Calculated properties

The point defect V_Ba⁰ (12-fold site) in Ba2CaAu (R3m) (relative to the pure elements, supercell of 28 atoms) was studied in PBEsol, where its formation energy equals 0.94 eV.